{"compound": "Sc4Te4Se", "space_group": "C2/m", "system": "(110) slab, slab thickness = 15.1 Å", "method": "r2SCAN+SOC", "calculated electronic band gap [eV]": 0.00}
{"compound": "ZrScGe", "space_group": "P4/nmm", "method": "PET-OMAD-S (machine-learned potential)", "formation energy per atom [eV/atom]": -0.75}
{"compound": "Au3Ag3CuPd", "space_group": "C2", "method": "EAM (force field)", "V/N [Å3/atom]": 16.0}
{"compound": "TiMoSi", "space_group": "Pnma", "method": "DFT-HSE06", "density of states N(E) averaged over approximately EF ± 0.4 eV [states/eV per atom]": 0.361}
{"compound": "FeRh5Ga4", "space_group": "P4/mmm", "system": "(110) surface, 4.2 Å film", "method": "DFT-HSE06", "density of states N(E) averaged over approximately EF ± 0.2 eV [states/eV per atom]": 0.352, "largest local spin magnetic moment μ_spin [μ_B]": 3.662}
{"compound": "LiNbO3-type TiMgO3", "space_group": "R3c", "experiment": "TiMgO3 (geikielite, R-3): band gap = 3.7 eV", "method": "DD-RSH-CAM", "calculated width of the largest electronic gap close to EF [eV]": 6.646, "calculated highest occupied to lowest unoccupied eigenvalue gap [eV]": 6.646}
{"compound": "BeCN2", "space_group": "I-42d", "system": "(110) surface, 10.9 Å film", "method": "DFT (LDA)", "remark": "doubtful: it includes the strain energy of another functional's geometry", "γ_surf [J/m2]": 0.59}
{"compound": "NiLaSrO4", "space_group": "Cmcm", "system": "Ti-for-La substitution (Ti_{La}), 1 out of 4", "method": "DFT-HSE06", "density of states N(E) averaged over approximately EF ± 0.4 eV [states/eV per atom]": 0.000, "total magnetic moment per cell [μ_B]": 5, "largest local spin magnetic moment μ_spin [μ_B]": 1.674}